Calculated properties

[HSE06 hybrid DFT] InSnBr3(11-20) (No. 148), 7.8 Å thick: calculated direct gap Eg,dir = 2.509 eV